Calculated properties

compound & symmetry & system & method & result \\
\hline
InAlPAs & No. 24 & Sn_Al center, 1 in 8 & r2SCAN & substitution energy E_sub 2.22 eV \\
SrPd4In & No. 216 & - & HSE06 & incompressibility 100 GPa \\
CaCdPH & P63mc & neutral P vacancy, 32-atom cell & r2SCAN & average outward displacement of the defect's nearest neighbors -0.350 Å; maximum change in position of a host atom 0.350 Å \\
Ta5NbW6 & No. 71 & V_W (q = 0) center (next to 1 Nb and 7 Ta), 24-atom cell & r2SCAN & average outward displacement of the defect's nearest neighbors -0.061 Å; maximum change in position of a host atom 0.066 Å \\